First-principles data

hydroxylated (101) face of α-cristobalite SiO2 with 4.9 OH nm⁻² present as single silanols, band of the antisymmetric deformation of CH3 bonded to N (mixed with the umbrella of CH3 bonded to N; 12 modes per cell) at the reacting site after the step B-O-H* + Hf(NMe2)4 → B-O-Hf(NMe2)3* + HNMe2 (earlier: BCl3 binds at O-H and loses Cl as HCl, then H2O replaces the grafted group's Cl with OH, releasing HCl (twice)), simulation cell of 1.6 nm² | r2SCAN+rVV10 (remark: not checked against measurements; the product may have lower forms) | IR intensity per cell from the dynamic dipole normal to the surface 23 km/mol